Relaxed structures from a DFT study of Cr on Si's site at the C core of the Lomer edge dislocation in SiC (F-43m)

They can include metastable forms and reference structures, such as a clean host or a free molecule. Learned potentials proposed many of the starting structures, and made any amorphous part.

The defect in the dipole's cell (C280CrSi279, charge -2, net moment 2 μB), relaxed in r2SCAN:
560
Lattice="15.3561 -15.482 -1.5404 15.3562 15.482 1.5401 0 0 12.3218" pbc="T T T"
Si 15.309 -13.818 0.001
C 16.966 -12.724 0.001
C 13.915 -12.645 0.001
Si 15.751 -9.395 0.001
Si 18.83 -9.444 0.001
Si 12.741 -9.315 0
Si 9.73 -9.204 0
C 20.432 -8.357 0.001
C 14.279 -8.261 0.001
C 17.315 -8.305 0.001
C 8.188 -8.192 0
C 11.272 -8.204 0
Si 6.649 -5.159 0.001
Si 9.728 -5.158 0
Si 12.739 -5.068 0
Si 15.738 -4.987 0.001
Si 18.824 -4.953 0.001
Si 21.964 -4.891 0.001
Si 25.115 -4.89 0
C 8.187 -4.175 0
C 5.177 -4.057 0.001
C 11.198 -4.056 0
C 14.168 -3.905 0.001
C 17.219 -3.861 0.001
C 20.34 -3.796 0.001
C 26.744 -3.795 -0.001
C 23.539 -3.7 0
Si 7.038 -1.036 0
Si 9.339 -1.035 0
Si 4.175 -0.674 0.001
Si 12.204 -0.674 0
Si 1.118 -0.581 0.001
Si 15.255 -0.582 0
Si 18.354 -0.521 0.001
Si 28.717 -0.514 0.002
Si 21.531 -0.379 -0.003
Si 25.517 -0.389 -0.012
C 15.058 -14.904 1.541
Si 14.073 -11.558 1.543
Si 17.123 -11.63 1.541
C 18.759 -10.562 1.542
C 15.665 -10.487 1.542
C 12.683 -10.362 1.548
Si 8.188 -7.181 1.541
Si 11.275 -7.183 1.541
Si 14.291 -7.192 1.541
Si 17.328 -7.191 1.542
Si 20.436 -7.203 1.541
Si 23.542 -7.208 1.54
C 6.64 -6.174 1.541
C 9.735 -6.174 1.541
C 12.78 -6.116 1.541
C 15.791 -6.082 1.541
C 18.869 -6.078 1.542
C 21.988 -6.042 1.541
Si 8.188 -3.171 1.54
Si 5.249 -3.014 1.541
Si 11.128 -3.013 1.54
Si 14.046 -2.819 1.541
Si 17.099 -2.757 1.542
Si 20.252 -2.669 1.542
Si 26.823 -2.672 1.54
Si 23.53 -2.543 1.541
C 6.771 -2.047 1.54
C 9.604 -2.047 1.54
C 3.927 -1.757 1.541
C 12.449 -1.757 1.54
C 15.47 -1.67 1.54
C 18.564 -1.615 1.541
C 28.518 -1.61 1.54
C 21.769 -1.485 1.541
C 25.301 -1.49 1.54
Si 6.236 1.437 1.541
Si 10.146 1.435 1.539
Si 3.046 1.599 1.541
Si 13.332 1.598 1.539
Si 16.422 1.661 1.54
Si 19.449 1.753 1.54
Si 27.631 1.777 1.54
Cr 24.893 1.923 1.54
Si 22.295 2.069 1.541
C 8.185 2.409 1.54
C 4.778 2.654 1.542
C 11.598 2.656 1.538
C 14.767 2.758 1.539
C 17.826 2.828 1.539
C 20.729 3.037 1.541
C 26.412 3.112 1.54
C 23.594 3.313 1.541
Si 6.623 5.942 1.541
Si 9.752 5.94 1.54
Si 12.901 6.036 1.539
Si 15.982 6.081 1.539
Si 18.995 6.158 1.541
Si 22.008 6.268 1.541
C 8.187 7.106 1.54
C 11.298 7.127 1.539
C 14.417 7.176 1.539
C 17.456 7.216 1.54
C 20.465 7.271 1.541
Si 18.994 10.411 1.541
Si 12.905 10.528 1.54
Si 15.995 10.492 1.54
C 14.512 11.623 1.541
C 17.565 11.576 1.541
Si 15.31 -13.819 3.081
C 13.912 -12.65 3.08
C 16.966 -12.725 3.081
Si 15.75 -9.394 3.082
Si 18.831 -9.444 3.082
Si 12.742 -9.311 3.084
Si 9.729 -9.198 3.085
C 20.432 -8.357 3.081
C 14.28 -8.259 3.084
C 17.315 -8.306 3.082
C 8.186 -8.19 3.083
C 11.272 -8.201 3.084
Si 6.648 -5.159 3.081
Si 9.728 -5.157 3.081
Si 12.739 -5.067 3.081
Si 15.738 -4.987 3.082
Si 18.824 -4.953 3.082
Si 21.964 -4.891 3.082
Si 25.114 -4.89 3.081
C 8.187 -4.175 3.081
C 5.176 -4.057 3.081
C 11.198 -4.056 3.08
C 14.168 -3.905 3.081
C 17.219 -3.861 3.082
C 20.34 -3.796 3.082
C 26.744 -3.795 3.081
C 23.539 -3.7 3.082
Si 7.038 -1.036 3.08
Si 9.339 -1.035 3.08
Si 4.175 -0.674 3.081
Si 12.204 -0.674 3.08
Si 1.118 -0.582 3.081
Si 15.255 -0.582 3.081
Si 18.354 -0.521 3.081
Si 28.718 -0.514 3.078
Si 21.531 -0.379 3.086
Si 25.517 -0.388 3.092
C 5.894 0.377 3.081
C 10.482 0.377 3.079
C 2.794 0.515 3.082
C 13.581 0.516 3.079
C 16.668 0.576 3.08
C 19.759 0.67 3.081
C 27.306 0.68 3.079
C 22.714 1.048 3.097
Si 8.187 3.58 3.08
Si 4.908 3.763 3.082
Si 11.468 3.763 3.079
Si 14.608 3.85 3.079
Si 17.659 3.914 3.079
Si 20.617 4.092 3.08
Si 26.478 4.117 3.083
Si 23.566 4.277 3.08
C 6.595 4.78 3.081
C 9.778 4.78 3.079
C 12.972 4.921 3.078
C 16.069 4.992 3.079
C 19.06 5.103 3.079
C 22.025 5.26 3.079
C 25.077 5.285 3.088
Si 11.293 8.277 3.079
Si 14.403 8.288 3.079
Si 17.443 8.285 3.08
Si 20.459 8.294 3.08
C 9.741 9.442 3.08
C 12.862 9.405 3.08
C 15.942 9.399 3.08
C 18.954 9.363 3.08
Si 14.628 12.725 3.08
Si 17.686 12.662 3.08
C 16.261 13.813 3.081
C 24.299 1.004 3.168
C 15.064 -14.905 4.621
Si 14.073 -11.562 4.621
Si 17.123 -11.63 4.622
C 18.759 -10.563 4.622
C 15.663 -10.489 4.622
C 12.676 -10.371 4.622
Si 8.186 -7.179 4.622
Si 11.275 -7.18 4.622
Si 14.291 -7.19 4.623
Si 17.328 -7.191 4.622
Si 20.436 -7.204 4.622
Si 23.542 -7.209 4.621
C 6.639 -6.173 4.622
C 9.734 -6.172 4.622
C 12.78 -6.114 4.622
C 15.791 -6.081 4.623
C 18.869 -6.078 4.622
C 21.988 -6.042 4.622
Si 8.188 -3.171 4.621
Si 5.249 -3.014 4.621
Si 11.129 -3.012 4.62
Si 14.047 -2.818 4.621
Si 17.1 -2.757 4.622
Si 20.254 -2.67 4.624
Si 26.829 -2.675 4.624
Si 23.535 -2.544 4.624
C 6.771 -2.047 4.621
C 9.604 -2.047 4.62
C 3.927 -1.757 4.621
C 12.45 -1.757 4.62
C 15.471 -1.67 4.621
C 18.566 -1.615 4.622
C 28.522 -1.61 4.62
C 21.773 -1.489 4.624
C 25.316 -1.498 4.632
Si 6.236 1.437 4.621
Si 10.145 1.435 4.62
Si 3.046 1.599 4.622
Si 13.33 1.598 4.619
Si 16.416 1.66 4.62
Si 19.434 1.755 4.621
Si 27.642 1.762 4.621
Si 22.249 2.084 4.626
Si 24.828 2.085 4.634
C 8.185 2.409 4.62
C 4.778 2.654 4.622
C 11.597 2.656 4.618
C 14.764 2.759 4.619
C 17.815 2.829 4.62
C 20.699 3.047 4.623
C 26.381 3.052 4.62
C 23.541 3.321 4.625
Si 6.622 5.942 4.621
Si 9.751 5.94 4.62
Si 12.9 6.036 4.619
Si 15.981 6.081 4.619
Si 18.994 6.158 4.62
Si 22.005 6.271 4.619
C 8.187 7.106 4.621
C 11.298 7.127 4.619
C 14.417 7.177 4.619
C 17.455 7.216 4.62
C 20.463 7.272 4.619
Si 18.994 10.411 4.62
Si 12.905 10.528 4.62
Si 15.995 10.492 4.62
C 14.512 11.623 4.62
C 17.564 11.576 4.621
Si 15.313 -13.819 6.161
C 13.915 -12.65 6.162
C 16.967 -12.725 6.162
Si 15.749 -9.396 6.162
Si 18.83 -9.444 6.162
Si 12.738 -9.316 6.161
Si 9.728 -9.204 6.161
C 20.432 -8.357 6.162
C 14.277 -8.262 6.161
C 17.314 -8.306 6.162
C 8.186 -8.192 6.161
C 11.27 -8.204 6.161
Si 6.647 -5.158 6.161
Si 9.727 -5.156 6.161
Si 12.74 -5.066 6.161
Si 15.739 -4.986 6.162
Si 18.825 -4.953 6.163
Si 21.965 -4.891 6.163
Si 25.116 -4.891 6.161
C 8.187 -4.174 6.161
C 5.176 -4.056 6.162
C 11.198 -4.055 6.161
C 14.169 -3.904 6.161
C 17.22 -3.861 6.162
C 20.341 -3.797 6.163
C 26.747 -3.798 6.163
C 23.541 -3.701 6.163
Si 7.039 -1.036 6.161
Si 9.34 -1.035 6.16
Si 4.176 -0.675 6.162
Si 12.204 -0.674 6.161
Si 1.123 -0.582 6.161
Si 15.256 -0.583 6.161
Si 18.358 -0.521 6.162
Si 28.728 -0.516 6.161
Si 21.551 -0.375 6.162
Si 25.534 -0.373 6.164
C 5.895 0.377 6.162
C 10.481 0.377 6.16
C 2.796 0.515 6.162
C 13.581 0.516 6.159
C 16.668 0.576 6.16
C 19.763 0.672 6.161
C 27.325 0.675 6.162
C 22.729 1.063 6.164
C 24.362 1.065 6.174
Si 8.187 3.58 6.16
Si 4.908 3.763 6.162
Si 11.467 3.763 6.159
Si 14.606 3.85 6.159
Si 17.654 3.915 6.16
Si 20.606 4.097 6.162
Si 26.477 4.103 6.162
Si 23.542 4.288 6.163
C 6.594 4.78 6.162
C 9.777 4.78 6.16
C 12.97 4.921 6.159
C 16.066 4.993 6.159
C 19.052 5.107 6.162
C 22.012 5.269 6.162
C 25.072 5.273 6.162
Si 11.293 8.277 6.16
Si 14.403 8.288 6.16
Si 17.442 8.285 6.16
Si 20.458 8.294 6.16
C 9.741 9.441 6.161
C 12.862 9.405 6.16
C 15.942 9.4 6.16
C 18.953 9.364 6.16
Si 14.63 12.725 6.16
Si 17.687 12.662 6.161
C 16.263 13.813 6.161
C 15.064 -14.905 7.702
Si 14.073 -11.562 7.702
Si 17.123 -11.63 7.702
C 18.759 -10.563 7.703
C 15.663 -10.489 7.702
C 12.676 -10.371 7.701
Si 8.186 -7.179 7.701
Si 11.275 -7.18 7.7
Si 14.291 -7.19 7.701
Si 17.328 -7.191 7.702
Si 20.436 -7.204 7.702
Si 23.542 -7.209 7.701
C 6.639 -6.173 7.701
C 9.734 -6.172 7.701
C 12.78 -6.114 7.7
C 15.791 -6.081 7.701
C 18.869 -6.079 7.702
C 21.988 -6.043 7.702
Si 8.189 -3.171 7.701
Si 5.25 -3.014 7.702
Si 11.129 -3.012 7.701
Si 14.047 -2.818 7.702
Si 17.101 -2.757 7.703
Si 20.256 -2.668 7.703
Si 26.828 -2.671 7.7
Si 23.538 -2.541 7.702
C 6.771 -2.047 7.701
C 9.605 -2.047 7.701
C 3.928 -1.757 7.702
C 12.45 -1.757 7.701
C 15.471 -1.67 7.701
C 18.567 -1.615 7.702
C 28.525 -1.612 7.701
C 21.776 -1.485 7.702
C 25.313 -1.486 7.701
Si 6.237 1.437 7.702
Si 10.145 1.435 7.7
Si 3.048 1.599 7.702
Si 13.329 1.598 7.7
Si 16.416 1.66 7.701
Si 19.435 1.755 7.701
Si 27.648 1.76 7.701
Si 22.254 2.082 7.702
Si 24.832 2.086 7.701
C 8.185 2.409 7.701
C 4.778 2.654 7.703
C 11.597 2.656 7.699
C 14.763 2.759 7.699
C 17.815 2.83 7.7
C 20.701 3.046 7.702
C 26.386 3.051 7.701
C 23.543 3.322 7.702
Si 6.622 5.941 7.702
Si 9.751 5.94 7.7
Si 12.899 6.036 7.699
Si 15.98 6.082 7.7
Si 18.99 6.161 7.702
Si 22 6.275 7.702
C 8.187 7.106 7.701
C 11.297 7.126 7.7
C 14.416 7.177 7.7
C 17.453 7.218 7.701
C 20.459 7.275 7.702
Si 18.994 10.41 7.701
Si 12.906 10.527 7.701
Si 15.996 10.492 7.701
C 14.513 11.622 7.701
C 17.565 11.576 7.701
Si 15.31 -13.819 9.242
C 13.912 -12.65 9.243
C 16.966 -12.725 9.243
Si 15.75 -9.395 9.242
Si 18.83 -9.444 9.243
Si 12.742 -9.311 9.238
Si 9.729 -9.198 9.237
C 20.432 -8.357 9.242
C 14.28 -8.259 9.239
C 17.315 -8.306 9.242
C 8.186 -8.19 9.24
C 11.272 -8.201 9.238
Si 6.648 -5.159 9.242
Si 9.728 -5.158 9.241
Si 12.74 -5.067 9.241
Si 15.738 -4.987 9.242
Si 18.825 -4.953 9.242
Si 21.965 -4.891 9.242
Si 25.116 -4.891 9.24
C 8.187 -4.175 9.242
C 5.177 -4.057 9.242
C 11.199 -4.056 9.241
C 14.169 -3.905 9.242
C 17.22 -3.861 9.242
C 20.341 -3.797 9.242
C 26.747 -3.798 9.239
C 23.541 -3.701 9.24
Si 7.039 -1.036 9.242
Si 9.34 -1.035 9.241
Si 4.177 -0.674 9.242
Si 12.204 -0.674 9.241
Si 1.122 -0.582 9.242
Si 15.256 -0.583 9.242
Si 18.358 -0.521 9.242
Si 28.728 -0.516 9.242
Si 21.551 -0.375 9.242
Si 25.533 -0.373 9.239
C 5.896 0.377 9.242
C 10.482 0.377 9.24
C 2.796 0.516 9.243
C 13.581 0.516 9.24
C 16.668 0.576 9.241
C 19.763 0.672 9.241
C 27.325 0.675 9.242
C 22.729 1.063 9.24
C 24.362 1.065 9.229
Si 8.187 3.58 9.241
Si 4.908 3.763 9.243
Si 11.467 3.763 9.239
Si 14.606 3.85 9.24
Si 17.654 3.915 9.241
Si 20.606 4.097 9.242
Si 26.477 4.103 9.241
Si 23.542 4.288 9.24
C 6.595 4.78 9.242
C 9.777 4.78 9.24
C 12.97 4.921 9.239
C 16.066 4.993 9.24
C 19.053 5.107 9.241
C 22.012 5.27 9.242
C 25.072 5.273 9.241
Si 11.293 8.277 9.24
Si 14.404 8.287 9.241
Si 17.442 8.285 9.242
Si 20.458 8.294 9.243
C 9.742 9.44 9.241
C 12.864 9.403 9.241
C 15.942 9.4 9.242
C 18.953 9.364 9.242
Si 14.631 12.724 9.241
Si 17.688 12.662 9.242
C 16.264 13.812 9.242
C 15.058 -14.904 10.783
Si 14.072 -11.558 10.781
Si 17.123 -11.63 10.783
C 18.759 -10.562 10.783
C 15.665 -10.488 10.783
C 12.683 -10.362 10.774
Si 8.188 -7.181 10.782
Si 11.275 -7.183 10.781
Si 14.291 -7.192 10.782
Si 17.328 -7.191 10.783
Si 20.436 -7.204 10.783
Si 23.542 -7.209 10.782
C 6.64 -6.174 10.782
C 9.735 -6.174 10.782
C 12.78 -6.116 10.782
C 15.791 -6.082 10.782
C 18.869 -6.078 10.783
C 21.988 -6.042 10.782
Si 8.189 -3.172 10.782
Si 5.249 -3.014 10.782
Si 11.129 -3.013 10.782
Si 14.047 -2.818 10.782
Si 17.1 -2.757 10.783
Si 20.254 -2.67 10.782
Si 26.829 -2.675 10.778
Si 23.535 -2.545 10.78
C 6.771 -2.047 10.782
C 9.605 -2.047 10.782
C 3.928 -1.757 10.782
C 12.45 -1.757 10.781
C 15.471 -1.671 10.782
C 18.566 -1.615 10.782
C 28.522 -1.61 10.783
C 21.773 -1.489 10.78
C 25.316 -1.498 10.771
Si 6.236 1.437 10.782
Si 10.145 1.435 10.781
Si 3.047 1.599 10.783
Si 13.33 1.598 10.78
Si 16.416 1.66 10.781
Si 19.434 1.755 10.782
Si 27.642 1.761 10.782
Si 22.249 2.083 10.778
Si 24.828 2.085 10.768
C 8.185 2.409 10.781
C 4.778 2.654 10.783
C 11.597 2.656 10.779
C 14.764 2.759 10.78
C 17.815 2.829 10.78
C 20.699 3.046 10.781
C 26.381 3.052 10.782
C 23.541 3.321 10.778
Si 6.622 5.941 10.782
Si 9.751 5.94 10.781
Si 12.9 6.036 10.78
Si 15.981 6.081 10.781
Si 18.994 6.158 10.784
Si 22.005 6.271 10.784
C 8.187 7.106 10.782
C 11.298 7.126 10.781
C 14.417 7.176 10.781
C 17.455 7.216 10.782
C 20.463 7.272 10.784
Si 18.995 10.411 10.783
Si 12.907 10.527 10.78
Si 15.996 10.492 10.782
C 14.513 11.622 10.782
C 17.565 11.576 10.782
C 24.299 1.003 12.233
C 5.894 0.377 12.323
C 10.482 0.377 12.321
C 2.794 0.515 12.323
C 13.581 0.516 12.32
C 16.668 0.576 12.321
C 19.759 0.67 12.321
C 27.306 0.68 12.324
C 22.714 1.047 12.306
Si 8.187 3.58 12.322
Si 4.908 3.763 12.323
Si 11.468 3.763 12.32
Si 14.608 3.85 12.32
Si 17.659 3.914 12.322
Si 20.617 4.093 12.324
Si 26.478 4.117 12.32
Si 23.566 4.278 12.323
C 6.595 4.78 12.323
C 9.778 4.78 12.321
C 12.972 4.921 12.32
C 16.069 4.992 12.321
C 19.06 5.103 12.324
C 22.025 5.26 12.325
C 25.077 5.285 12.314
Si 11.293 8.277 12.321
Si 14.403 8.288 12.321
Si 17.443 8.285 12.322
Si 20.459 8.294 12.323
C 9.741 9.441 12.321
C 12.863 9.405 12.321
C 15.942 9.4 12.322
C 18.954 9.363 12.323
Si 14.63 12.725 12.322
Si 17.688 12.662 12.322
C 16.263 13.813 12.322
